| crystal | space group | case | functional | computed band gap [eV] |
|---|---|---|---|---|
| Ta2Mo2SeTe7 | Pm | +1.5% biaxial strain in the (001) plane | r2SCAN+rVV10 | 0.0 |
| Li3Te4TaO12 | P1, no. 1 | -1.5% (001) biaxial strain | HSE06@PBE | 4.3 |
| TiHfPb2O6 | I4mm, no. 107 | - | HSEsol | 3.4 |
| Zr2Hf3N5 | Immm, no. 71 | under uniaxial strain of -4.5% in the [010] direction, other dimensions fixed | rev-vdW-DF2 | 0.0 |